First-principles data

At the DFT (LDA) level, ZnNbVO6 (Cm) shows a direction-averaged hole mass mh (harmonic mean) of 1.674 m_0.